DFT results

Crystal, Symmetry, Theory, Formation energy from the elements [eV per atom]
rhombohedral CaZnO2, R3m, PBEsol, -2.09